Simulation summary

## aluminium trifluoride, PKA on the F sublattice, 176-atom α-AlF₃ supercell at 0 K, knock-on atom bonded to 2 Al, direction [-0.81 -0.19 1 0.1], angle to nearest bond 79°, miss distance 0.8 Å at the F atom 3.3 Å ahead, single MD run after a 35.7 eV kick
r2SCAN molecular dynamics results
remark: may depend on the cell's size, as an interstitial ended nearer an image of its vacancy
number of surviving Al vacancies: 0.00
number of surviving F vacancies: 1
number of displaced atoms remaining (interstitial, off-site or antisite): 1
number of atoms relocated to another lattice site of their own species: 3
final displacement of the primary knock-on atom: 3.4 Å